DFT results

## isolated slab with 4 metal-atom layers built from bulk antipolar Pbca HfO2 in the (010) orientation, indices in the a, b, c = 10.0, 5.2, 5.0 Å setting, adsorbate-free
r2SCAN+rVV10 results
remark: not checked against measurements; it may have no barrier to the lower form; only metastable; the k-mesh can miss a band edge
χ (bulk CBM, two-surface average): 4.30 eV